| compound | space group | system | method | remark | result |
|---|---|---|---|---|---|
| low quartz (SiO$_{2}$) | - | P$_\text{Si}$ center, total spin moment of 1 μB in the 0 charge state and 0 μB in the -1 charge state, with a metastable structure in the -1 charge state | DD-r2SCAN | one charge is never the lowest (negative U) | (0/-1) defect level above the top of the valence band 7.62 eV; (0/-1) defect level below the bottom of the conduction band 2.97 eV |
| hexagonal BN | - | C$_\text{N}$ center | HSE06 | a charge may not be stable; the host's gap may be too narrow; not checked against measurements | (+1/0) defect level above the top of the valence band 0.11 eV; (+1/0) defect level below the bottom of the conduction band 5.40 eV |
| α-Si3N4 | P31c | Ag on Si's site, on the 6c site with 4 N neighbours at a mean 1.74 Å | HSE06 | less sure for a partly filled d or f shell; the host's gap may be too narrow | (+1/0) defect level above the top of the valence band 0.31 eV; (+1/0) defect level below the bottom of the conduction band 5.82 eV; (0/-1) defect level above the top of the valence band 1.32 eV; (0/-1) defect level below the bottom of the conduction band 4.82 eV; (-1/-2) defect level above the top of the valence band 2.14 eV; (-1/-2) defect level below the bottom of the conduction band 4.00 eV |
| wurtzite GaN | - | Ta$_\text{i}$ center | r2SCAN with HSE06 band edges | a lower state may be missing; spin-orbit coupling matters here, and is left out; less sure for a partly filled d or f shell; an unsure finite-size correction; the host's gap may be too narrow; the guest may have taken a host atom's site | (+3/+2) defect level above the top of the valence band 2.32 eV; (+3/+2) defect level below the bottom of the conduction band 0.89 eV |
| N on S's site beside a vacancy of S across the layer in free-standing monolayer 2H-MoS2 | - | - | rev-vdW-DF2 | such values missed their lab check | (+1/0) defect level above the top of the valence band 0.55 eV; (+1/0) defect level below the bottom of the conduction band 1.18 eV; charge-state transition energy E(+1/0) on the absolute vacuum scale -5.61 eV; (0/-1) defect level above the top of the valence band 1.52 eV; (0/-1) defect level below the bottom of the conduction band 0.21 eV; charge-state transition energy E(0/-1) on the absolute vacuum scale -4.64 eV |
| Ga on S's site in free-standing monolayer 2H-WS2 | - | - | r2SCAN+rVV10+SOC | such values missed their lab check | (+1/0) defect level above the top of the valence band 0.33 eV; (+1/0) defect level below the bottom of the conduction band 1.38 eV; charge-state transition energy E(+1/0) on the absolute vacuum scale -5.39 eV; (0/-1) defect level above the top of the valence band 1.38 eV; (0/-1) defect level below the bottom of the conduction band 0.33 eV; charge-state transition energy E(0/-1) on the absolute vacuum scale -4.34 eV |
| S-site C in free-standing GaS single layer | - | - | r2SCAN+rVV10 | such values missed their lab check | (0/-1) defect level above the top of the valence band 1.44 eV; (0/-1) defect level below the bottom of the conduction band 1.37 eV; charge-state transition energy E(0/-1) on the absolute vacuum scale -5.05 eV; (-1/-2) defect level above the top of the valence band 3.44 eV; (-1/-2) defect level below the bottom of the conduction band -0.63 eV; charge-state transition energy E(-1/-2) on the absolute vacuum scale -3.06 eV |
| tellurium interstitial embedded in the layer of an unsupported 2H-MoTe$_{2}$ monolayer | - | - | r2SCAN+rVV10 | the same atoms are lower as another defect; an unsure charge correction; such values missed their lab check | (-1/-2) defect level above the top of the valence band 1.76 eV; (-1/-2) defect level below the bottom of the conduction band -0.59 eV; charge-state transition energy E(-1/-2) on the absolute vacuum scale -3.32 eV |
| ordered Hf$_{0.5}$Zr$_{0.5}$O$_{2}$ | Cmmm | P$_\text{O}$ center, 4g site, 1 × Hf + 2 × Zr at avg. 2.10 Å | DD-RSH-CAM | an unsure finite-size correction; this method missed its lab check | (+5/+3) defect level above the top of the valence band 3.91 eV; (+5/+3) defect level below the bottom of the conduction band 2.54 eV |
| anatase (TiO$_{2}$) | - | Ge$_\text{Ti}$ center | DD-RSH-CAM | - | (+1/0) defect level above the top of the valence band 1.42 eV; (+1/0) defect level below the bottom of the conduction band 3.24 eV |
| B20 RuSi | - | Br$_\text{Si}$ center | DD-RSH-CAM | an unsure finite-size correction; spin-orbit coupling matters here, and is left out; a less sure level; a level near a band edge may be too shallow; this method missed its lab check | (+1/0) defect level above the top of the valence band 0.26 eV; (+1/0) defect level below the bottom of the conduction band 0.21 eV |
| tetragonal perovskite BaTiO$_{3}$ | - | W$_\text{i}$ center | HSE06 | the perfect host is probably unstable at 0 K; a lower state may be missing; spin-orbit coupling matters here, and is left out; less sure for a partly filled d or f shell; the host's gap is unsure; the guest may have taken a host atom's site; this method missed its lab check | (+4/+3) defect level above the top of the valence band 2.79 eV; (+4/+3) defect level below the bottom of the conduction band 0.58 eV |
| 4H-SiC | P6$_{3}$mc | Zr$_\text{C}$ center, Wyckoff 2a site, 4-fold coordinated by Si, mean neighbour distance 1.89 Å | r2SCAN with HSE06 band edges | less sure for a partly filled d or f shell; a charge may not be stable; an unsure finite-size correction; the host's gap may be too narrow | (+4/+3) defect level above the top of the valence band 0.27 eV; (+4/+3) defect level below the bottom of the conduction band 2.87 eV |
| cubic CaF$_{2}$ | - | As$_\text{F}$ center | G0W0 from r2SCAN + r2SCAN relaxation energies | the host's gap may be too narrow; not converged with the cell's size; not checked against measurements | (+2/+1) defect level above the top of the valence band 6.55 eV; (+1/0) defect level above the top of the valence band 6.93 eV; (0/-1) defect level above the top of the valence band 7.46 eV; (-1/-2) defect level above the top of the valence band 8.58 eV |
| zinc-blende GaAs | - | Hf$_\text{Ga}$ center, M$_{tot}$ = 0 μ_B at q = +1, M$_{tot}$ = 1 μ_B at q = 0 | r2SCAN | one charge would lose its carrier to a band; this method missed its lab check | (+1/0) defect level above the top of the valence band 1.08 eV; (+1/0) defect level below the bottom of the conduction band -0.13 eV |
| wurtzite InN | P6$_{3}$mc | Ti$_\text{In}$ center | DD-RSH-CAM + a hydrogenic model with r2SCAN's band mass | an unsure finite-size correction; less sure for a partly filled d or f shell; this method missed its lab check | (+1/0) defect level above the top of the valence band 0.68 eV; (+1/0) defect level below the bottom of the conduction band 0.00 eV |